formula & case & functional & isotropic on-site force constant of Zr [eV/Å²] \\
\hline
zinc-blende aluminum antimonide & Zr$_{Al}$ defect, defect charge of +1 & DFT-r2SCAN & 10.4 \\